Calculated properties

tetragonal SrWO4, uniaxial strain ∥ [110]: -1.5%
functional: DFT-r2SCAN
lowest optical phonon frequency at Γ (imaginary shown as negative): 73.04 cm⁻¹
mean clamped-ion dielectric constant: 3.356
orientationally averaged refractive index in the long-wavelength limit: 1.832
measured: unstrained SrWO4 (I41/a): refractive index = 1.8618 (at 589 nm, in the basal plane)

Na2GeMoN4 [I-4, no. 82], uniaxial strain ∥ [001]: -0.8%
functional: DFT-r2SCAN
lattice parameter a: 5.249 Å
cell parameter along the c axis: 8.191 Å
D_calc: 3.983 g/cm³
avg. NN distance r_NN: 2.000 Å
shortest Ge–neighbor distance in the first coordination shell: 1.842 Å
distance from germanium to the furthest atom in its first coordination sphere: 1.842 Å

NiCu3Al2 [P-3m1, no. 164]
functional: vdW-DF-cx
density of states N(E) averaged over approximately E_F ± 0.2 eV: 0.516 states/eV per atom

KBaAs [F-43m, no. 216]
functional: DFT-r2SCAN
mean clamped-ion dielectric constant: 5.557
orientationally averaged refractive index in the long-wavelength limit: 2.357
extraordinary minus ordinary refractive index: 0.000

PdPt2As2 [R-3m, no. 166]
functional: DFT-PBEsol
E_form: -0.33 eV/atom

ordered In0.5Al1.5Ru [P4/mmm, no. 123]
functional: PET-OMAD-S (machine-learned potential)
remark: doubtful: it relaxed to a cell whose proportions differ from the given one's by over 8%; without LO-TO splitting
highest phonon wavenumber at q = 0 (without LO–TO splitting): 410 cm⁻¹

Ru2CoAl3 [P4/mmm, no. 123]
functional: PET-OMat-S (machine-learned potential)
elastic stiffness coefficient c44: 120.5 GPa
Poisson's ratio from the Hill-averaged bulk and shear moduli: 0.272
isotropic aggregate V_P: 6.597 km/s
aggregate shear-wave velocity V_S: 3.692 km/s
Debye temperature from elastic wave velocities: 520.6 K

Si5CGe4 [I-4m2, no. 119], external pressure of 6 GPa
functional: DFT-r2SCAN
density of states N(E) averaged over approximately E_F ± 0.2 eV: 0.033 states/eV per atom

K2CdSiTe4 [I-42m]
functional: r2SCAN+D4
electron band mass: 0.37 m_0

ZrMoGe2Sb2 [P4mm, no. 99]
functional: DFT-PBEsol
room-temperature resistivity: 63.2 μΩ-cm

chalcopyrite CuGaTe2 [I-42d], +3% uniaxial strain along [100], other dimensions held
functional: DFT-HSE06
lowest optical phonon frequency at Γ (imaginary shown as negative): 58.84 cm⁻¹

AuSbS2 [P-1, no. 2]
functional: PBEsol+D3(BJ)
computed bandgap energy: 0.88 eV

Zr2CoNi [P21/m, no. 11]
functional: EAM (force field)
remark: doubtful: it relaxed to a cell whose proportions differ from the given one's by over 8%
lowest optical phonon frequency at Γ (imaginary shown as negative): 43.86 cm⁻¹

TaNbWCu3 [Pm]
functional: DFT-PBEsol
lowest optical phonon frequency at Γ (imaginary shown as negative): 62.02 cm⁻¹
λ_e-ph: 0.612
300 K electron mean free path: 4.359 nm

Ga2AlN2Sb [Cm, no. 8]
functional: DFT-r2SCAN
density of states N(E) averaged over approximately E_F ± 0.4 eV: 0.172 states/eV per atom
max. Γ phonon freq. (computed cell): 594.1 cm⁻¹

LiNbRhGa [F-43m, no. 216]
functional: DFT-PBEsol
computed lowest direct band-gap energy E_dir: 1.033 eV